{"compound": "RhPd3In4", "space_group": "P4/mmm", "method": "r2SCAN", "avg. Bader charge (Rh) [e]": -0.70, "avg. Bader charge (Pd) [e]": -0.61, "avg. Bader charge (In) [e]": 0.64}